First-principles data

Compound	Space group	Theory	Formation enthalpy [eV per atom]
cesium iron fluoride CsFe2F7	Pmma	r2SCAN+U	-2.76